| crystal | space group | case | method | surface energy σ [J m⁻²] |
|---|---|---|---|---|
| Ca1 Ir1 Mg2 (001) surface | Cmcm | 12.0 Å thick film | GGA-PBEsol | 0.92 |
| NbIr2Cu | I4/mmm | (100) surface, 7.9 Å film | GGA-PBEsol | 3.02 |